At the vdW-DF3-opt2 level, SnPm2I2 (R-3m) (remark: 4f moments left out) shows a net magnetic moment of 0.0 μB per atom.